Simulation summary

Within PBE0-D3(BJ)//ωB97X-D3(BJ), the gas-phase reaction e + CH3Cl → CH3 + Cl⁺ + 2e is found to have a thermochemical threshold at 0 K of 16.51 eV.